When oxygen interstitial defect in amorphous In-Ga-Zn oxide of metal composition In:Ga:Zn = 2:1:2 (site with a peroxide configuration at q = 0, O–Ga and O–In bonds of 2.05 and 2.24 Å on one O and 1.91 and 2.21 Å on the other, respectively, EF at the CBM, referenced to ½O2) is calculated with HSE06 (remark: a learned potential made the glass; not checked against measurements, and a related check on crystals missed; a single hole may be bound too weakly; one site in one model), the formation energy at charge -1 is 0.58 eV.

We ran r²SCAN with HSE06 band edges on a Ge substitutional on C in 3C-CSi (F-43m) (remark: a further charge may be stable) and found that its most positive stable charge state is 1 e and its lowest thermodynamically stable charge state is 0.00 e.

We ran HSE06 on r²SCAN geometries on an O atom (bonded to 1 In and 2 Ga; 3.80 Å from the defect) at an O vacancy holding one H (charge -1; as H on metal; the missing O was bonded to 3 In and 1 Zn; nearest metals In at 1.7 Å, Zn at 2.0 Å, In at 2.5 Å, In at 2.7 Å and In at 2.8 Å) in a-InGaZnO4 at a low density of 5.53 g/cm³ (remark: such values missed their lab check; a learned potential made the glass; it may ionize in a larger cell; metals trap two of the electrons, and in HSE06 such forms are almost never as stable as charge +1) and found that its C_Q(¹⁷O) is 6.18 MHz.

When AlN, layered hexagonal, buckling suppressed by constraint, Er dopant on 41.7% of cation sites (zero external stress, random alloy modelled by one Al28Er20N48 SQS) is calculated with PBEsol (remark: not checked against measurements), the relative energy (wurtzite phase = 0) is 122.3 meV per formula unit.

When SiF3N(CH3)2* → N(CH3)2* + SiF3* on Si-terminated TaSi2(10-12) is calculated with RPBE//rev-vdW-DF2, the TS energy vs. gas-phase reactant is 0.92 eV.

When a Cl atom (in Cl3Hf; bonded to Hf; Cl-Hf 2.34 Å) of the adsorbed product of the step O-H* + HfCl4 → O-HfCl3* + HCl on hydroxylated (001) face of anatase-phase TiO2 bearing 4.7 terminal OH groups per square nanometer (surface concentration Γ = 0.78 nm⁻²) is calculated with HSE06 ΔSCF on r²SCAN+rVV10 geometries (remark: not checked against measurements; the real surface's full reconstruction is left out; the product may have lower forms), the Cl 2p3/2 binding energy shift relative to Cl bonded to Hf in gas-phase HfCl4 is -1.57 eV.

We ran HSE06-D3(BJ)//r²SCAN+rVV10 with a ωB97M-V cluster correction on the etch step (*N)2(*NH)SiCl + HF(g) → (*N)2(*NH)SiF + HCl(g) (HF replacing Cl) on NH2/NH-terminated β-Si3N4(0001) (6.0 NH2/nm², 6.0 NH/nm²) (periodic slab with a lateral area of 1.50 nm²) (remark: r2SCAN+rVV10 missed its lab check on barriers) and found that its E(TS) − E(adsorbed reactants) is 1.57 eV, its transition-state energy relative to the separated reactants is 1.12 eV and its ΔE‡_rev (adsorbed products → TS) is 1.99 eV.

When Ca on Hf's site in monoclinic HfO2 (P21/c) is calculated with HSE06 (remark: a charge may not be stable; the host's gap may be too narrow), the (+2/+1) defect level above the top of the valence band is 0.07 eV and the (+2/+1) defect level below the bottom of the conduction band is 5.62 eV.

We ran PBEsol on polar orthorhombic (Pca21) Hf0.5Zr0.5O2 with Ca on 3.12% of the cation sites and compensating vacancies on 1.56% of the O sites (Zr16Hf15CaO63 SQS (one configuration), (001) film strained biaxially by 0%, collective polarization reversal, o-t-o path) (remark: the same calculation in r2SCAN+rVV10 missed its lab check; real films switch at far lower fields) and found that its intrinsic coercive field for forward switching, from the steepest slope of the energy path is 10.3 MV/cm and its intrinsic coercive field from the maximum slope of the switching path, backward is 8.3 MV/cm.

When the band of the umbrella of SiH3 bonded to Si (one mode per cell) at the reacting site after the step SiH4(g) → SiH3* + H* (at two neighbouring top atoms (bare Si and bare Si)) on otherwise H-covered Si(111) (1.2 nm² cell) is calculated with PBEsol (remark: the product may have lower forms), the harmonic vibrational frequency is 804 1/cm.

We ran r²SCAN+rVV10 on the Mo(110)/w-GaN(0001)/Mo(110) capacitor in short circuit (8 cation monolayers, single-domain state, abrupt contacts to body-centred cubic Mo strained onto the film) (remark: not checked against measurements; a band edge is near the Fermi level in r2SCAN+rVV10, so carriers may spill into the film) and found that its internal electric field along the film normal (positive along the polarization) is 6.3 MV/cm.

We ran RPBE//r²SCAN+rVV10 on the etch step CH3F(g) → CH3 (on 1 O) + F (on 2 Zn) (CH3F breaking its C-F bond) on adsorbate-free wurtzite-type ZnO(10-10) (periodic slab with a lateral area of 1.34 nm²) (remark: not checked against measurements) and found that its pre-reaction adsorption energy (negative = favorable) is -0.03 eV and its relative energy of the product (separated reactants = 0) is -0.84 eV.

We ran r²SCAN on r²SCAN+rVV10 geometries on a C atom (bonded to 3 H and C) of gaseous butanethiol (BuSH) (isolated molecule) and found that its ground-state QTAIM charge of C is 0.07 e and its Bader atomic charge q(C) in the core-hole final state, hole charge counted is -1.08 e.

We ran r²SCAN on HSE06 geometries on a F substitutional on O adjacent to an O vacancy in monoclinic O2Zr (charge 0, spin 1/2, on the O site with 4 Zr at a mean 2.21 Å and the O site with 3 Zr at a mean 2.09 Å, about C1 symmetry, nucleus: Zr with 7 O at 2.04 to 2.29 Å, 5.81 Å from the atom with the most spin) (remark: hardly checked against measurements for such a metal; much of the isotropic part may be the PAW potential's error; the isotropic part is numerically unsure by about 3 MHz; the orbital term is left out, and may be large; the isotropic part lacks core polarization; in a test radical the isotropic part was over 25% off the all-electron value) and found that its ⁹¹Zr isotropic hyperfine coupling constant is -8.14 MHz.

When an inhibitor layer of ethanol (bound by EtOH + OH* → C2H5O* + H2O) on amorphous WO3 with 4.1 OH per nm² (a model of tungsten's native oxide) (1.46 nm² cell) is calculated with rev-vdW-DF2//r²SCAN+rVV10 (remark: r2SCAN+rVV10 missed its lab check on layers' densities and losses; another form might fill its gaps; one patch of a glass that a learned potential made; this layer may not form), the reaction energy per newly adsorbed molecule as the surface density rises from 2.7 to 3.4 molecules/nm² is 0.06 eV and the reaction energy per newly adsorbed molecule as the surface density rises from 3.4 to 4.1 molecules/nm² is 0.23 eV.

When the etch step (*O)3Si(NH2) + HCl(g) → (*O)2SiCl(NH2) + *OH (HCl breaking the Si-O back bond) on α-cristobalite SiO2(101) with 4.9 single silanols per nm² (1.63 nm² cell) is calculated with r²SCAN+rVV10 (remark: charges from the smooth valence density), the transition-state Bader charge summed over all atoms of the incoming gas is -0.05 e and the overall Bader (AIM) charge on the atoms of gas-phase origin with the products adsorbed on the surface is -0.07 e.

When a Ga atom (with a share of the trapped electrons; neighbours O at 1.88, 1.88 and 1.88 Å; nearest metal In at 2.97 Å; 1.67 Å from the defect) at an O vacancy (charge 0; the missing O was bonded to 2 In and 1 Ga; nearest metals Ga at 1.7 Å, In at 1.9 Å, In at 2.0 Å, Ga at 3.7 Å and In at 3.7 Å) in amorphous oxide of In and Ga in the atomic ratio 1:1 is calculated with LAK on r²SCAN geometries (remark: such values missed their lab check; a learned potential made the glass; the structure isn't a minimum in HSE06), the C_Q(⁷¹Ga) is 12.8 MHz and the asymmetry ηQ of the quadrupole coupling tensor is 0.50.

We ran r2SCAN on polar orthorhombic (Pca21) ZrO2 with Lu on 6.25% of the cation sites and compensating vacancies on 1.56% of the O sites ((111) layer strained biaxially by 0%, random alloy modelled by a single Zr30Lu2O63 SQS, no domain walls, long axis as 1 and polarization direction as 3, fluorite taken as the nonpolar reference) (remark: not checked against measurements) and found that its piezoelectric stress coefficient e33 is -1.17 C/m2, its piezoelectric stress coefficient e31 is -1.48 C/m2, its piezoelectric stress coefficient e32 is -1.66 C/m2, its piezoelectric stress coefficient e15 is -0.22 C/m2 and its piezoelectric stress coefficient e24 is 0.72 C/m2.

When hexagonal Al3CZr5 (P63/mcm) is calculated with r2SCAN, the lattice parameter along the a axis is 8.311 Å and the length of lattice vector c is 5.641 Å.

When a single Rh adatom on one layer of pseudomorphic Cu on Rh(111) is calculated with RPBE (remark: the same calculation in r2SCAN+rVV10 missed its lab check on metal adatoms; the added element's arrangement is assumed), the ΔE_ads from the free atom (negative = exothermic) is -3.197 eV.

We ran r²SCAN+rVV10//rev-vdW-DF2 on the reaction NH3* + I* → NH2* + HI* on Ni/Si-terminated NiSi(111) (remark: not checked against measurements) and found that its surface reaction energy ΔE, each adsorbate in its own cell is 1.59 eV.

When the gas-phase dissociative ionization e⁻ + BH(OMe) → B(OMe)⁺ + H + 2 e⁻ is calculated with r²SCAN-D4//ωB97X-D3(BJ) (remark: not checked against measurements), the 0 K thermochemical threshold energy is 11.31 eV.

When SiCl adsorbed on Si/Ti-terminated C54-TiSi2(131) (axes a < b < c) is calculated with rev-vdW-DF2 (remark: some starts fell apart, so it may be short-lived), the shortest bond from adsorbate Si to surface Si is 2.36 Å, the shortest Si–Ti bond length between adsorbate and surface is 2.77 Å and the intramolecular Si–Cl bond length of the adsorbed species is 2.09 Å.

When an O atom (bonded to 2 In and 1 Ga; 2.40 Å from the defect) at an O vacancy (charge 0; the missing O was bonded to 1 In and 2 Ga; nearest metals In at 1.6 Å, Ga at 1.7 Å, Ga at 2.9 Å, In at 3.1 Å and Zn at 3.4 Å) in amorphous InGaZnO_x (In/Ga/Zn molar ratio 1/2/1) is calculated with LAK on r²SCAN geometries (remark: such values missed their lab check; a learned potential made the glass; includes a lasting rearrangement of the glass), the C_Q(¹⁷O) is -3.73 MHz.